Simulation summary

1. RhCl(CO)2* → RhCl(CO)* + CO* on the Al/Rh-terminated RhAl(110) surface with 15.8 preadsorbed Al atoms/nm², supercell area of 1.01 nm²: rev-vdW-DF2 (remark: the barrier may be far too high, as the path may not begin at the reactant's lowest pose; the saddle has no imaginary mode on a rigid slab; the surface itself rearranges) dTS(Rh-C), breaking bond 2.76 Å, ZPE difference between transition state and initial state -0.03 eV